Task: estimate the r2SCAN meta-GGA result for ZnGaF₅ in #71.
Answer: direction-averaged hole mass mh (harmonic mean) 1.801 mₑ